First-principles data

tetragonal (P42/nmc) ZrO2 with Ga on 6.25% of the cation sites and compensating vacancies on 1.56% of the O sites, clamped to the polar phase's (111) plane at +3% biaxial strain, in its own lowest orientation, one quasi-random Zr30Ga2O63 cell
functional: r²SCAN+rVV10
remark: not checked against measurements; the tetragonal cell is distorted, and is tetragonal only on average
shortest lattice parameter of the pseudocubic cell: 5.120 Å
intermediate pseudo-cubic cell parameter: 5.127 Å
pseudocubic long-axis length: 5.264 Å

the gas-phase reaction BF3(OH2) → BF3 + H2O
functional: a collision-limit estimate on PBE0-D3(BJ)
remark: not checked against measurements
log10 of the upper limit to the high-pressure-limit rate constant (s⁻¹) at 200 °C: 13.0

bare (0001) surface of α-Al2O3, Cl atom (bonded to Al of the surface) of reacted HCl (split into Cl (on Al) and H (on O)), adsorbed at an areal density of 0.73/nm²
functional: HSE06 ΔSCF on r²SCAN+rVV10 geometries
remark: not checked against measurements; other products may be lower
Cl 2p3/2 core-level shift with respect to H-bound Cl in gaseous HCl: -3.77 eV

otherwise H-covered Ge(110), band of the Ge-H stretch of GeH bonded to three Ge (one mode per cell) at the reacting site before the step PH3(g) → PH2* + H* (at two bonded surface atoms (bare Ge and bare Ge)), 1.4 nm² cell
functional: r²SCAN+rVV10
remark: not checked against measurements; this method's intensities are noisy on Si and Ge, and weak ones by twofold or more
infrared intensity per cell for polarization perpendicular to the surface: 12 km/mol